Simulation summary

r2SCAN+D3(BJ) gives tetragonal PbO a cell parameter a of 3.992 Å, a length of lattice vector c of 5.031 Å, a calculated density of 9.247 g/cm3 and an average nearest-neighbor distance of 2.322 Å. Experiment gives PbO (P4/nmm) a = 3.976, c = 5.025 Å (tetragonal) and a density of 9.36 g/cm³ (litharge).

DFT-PBE gives hexagonal VB₂ a cell parameter a of 2.997 Å, a length of lattice vector c of 3.028 Å, a calculated density of 5.117 g/cm3, an average nearest-neighbor distance of 1.920 Å, a minimum distance from B to its nearest neighbors of 1.730 Å and a largest B–ligand distance in the first coordination shell of 1.730 Å. Measurements on VB2 (P6/mmm) find a = 2.998, c = 3.055 Å (C32 (AlB2 type)) and a density of 5 g/cm³ (specific gravity).